Task: estimate the LDA result for Pt₃P₂ (#115) (remark: doubtful: it includes the strain energy of another functional's geometry).
Answer: E_f -0.28 eV atom⁻¹

Task: estimate the LDA result for In2SeI4 (I4/mmm).
Answer: E_f -0.49 eV atom⁻¹

Q: What does PBEsol give for BeO₂ (#205)?
A: The E_f is -1.53 eV atom⁻¹.

Q: What does PBEsol give for ordered In₀.₇₅Al₀.₂₅As₀.₅Sb₀.₂₅P₀.₂₅ (#8)?
A: The E_f is -0.19 eV atom⁻¹.

Q: What does r2SCAN+D3(BJ)-ATM give for K₂HfCl₂I₄ (#12)?
A: The E_f is -1.84 eV atom⁻¹.

Q: What does PBEsol give for LiAg₄H₅ (#87)?
A: The E_f is 0.12 eV atom⁻¹.

Q: What does MS0 give for Zn2HgSnS4 (Pmm2) (remark: doubtful: it includes the strain energy of another functional's geometry)?
A: The E_f is -0.28 eV atom⁻¹.

Q: What does SCAN give for GaSbTa₂O₈ (#3) (remark: doubtful: it includes the strain energy of another functional's geometry)?
A: The E_f is -2.47 eV atom⁻¹.

Task: estimate the r2SCAN+SOC result for CdIn₄P₄Se (#160) (remark: doubtful: it includes the strain energy of another functional's geometry).
Answer: E_f -0.44 eV atom⁻¹

Q: What does HSE06 give for TaNi₂Cu (#123) (remark: doubtful: it includes the strain energy of another functional's geometry)?
A: The E_f is -0.03 eV atom⁻¹.

Q: What does PET-OMAD-S (machine-learned potential) give for ordered MgS₀.₂₅Se₀.₅Te₀.₂₅ (#115)?
A: The E_f is -1.15 eV atom⁻¹.

Task: estimate the vdW-DF-C09 result for ordered HgSn₀.₅Si₀.₅P₂ (#82).
Answer: E_f -0.12 eV atom⁻¹

Task: estimate the r2SCAN result for CaAg₂In (#225).
Answer: E_f -0.31 eV atom⁻¹

Q: What does HSE06 give for ordered In₀.₂₅Al₀.₇₅P₀.₇₅As₀.₂₅ (#25) (remark: doubtful: it includes the strain energy of another functional's geometry)?
A: The E_f is -0.59 eV atom⁻¹.

Task: estimate the LDA result for In5GaSb6 (P-4m2).
Answer: E_f -0.10 eV atom⁻¹

Q: What does r2SCAN give for LiFeHf₂O₆ (#146) (remark: doubtful: two programs disagree under PBEsol)?
A: The E_f is -2.92 eV atom⁻¹.